## Ru(EtCp)2 adsorbed on amorphous Al2O3 with 7.2 F per nm², coverage 0.45 per nm², intact
HSE06-D3//r2SCAN+rVV10 results
remark: not checked against measurements; one small patch, and a learned potential made the glass; the surface is metastable, as it has a lower form
adsorption energy E_ads (negative = exothermic): -1.37 eV

## HCOOH* on Ru(101̄5) with C5H5 preadsorbed at 1.8 nm⁻², 1.69 nm² cell
optB88-vdW//rev-vdW-DF2 results
remark: the same calculation in rev-vdW-DF2 missed its lab check on clean surfaces
E_ads (negative if bound): -1.22 eV

## SiH₃Cl/TaSi₂(101̄2) (Si termination, CH₃O precoverage 7.9 nm⁻²), 1.53 nm² cell
RPBE//rev-vdW-DF2 results
remark: the same calculation in rev-vdW-DF2 missed its lab check on clean surfaces; the surface itself rearranges; an adsorbed state may be short-lived; it may split as it lands; the layer has a lower arrangement that the search missed; the search may have missed a lower arrangement of the layer; may include a further rebuilding of the surface
E_ads (negative if bound): 0.94 eV
shift in adsorption energy vs. the clean surface (positive if weaker): 1.13 eV

## MoCl₅ on OH-terminated hexagonal La₂O₃(0001) with 10.0 OH per square nanometre, coverage 0.83 per nm², intact
r2SCAN+rVV10 results
remark: not checked against measurements; one of several forms of this termination; the surface is metastable, as it has a lower form; a bond of the surface opens
adsorption energy E_ads (negative = exothermic): -4.52 eV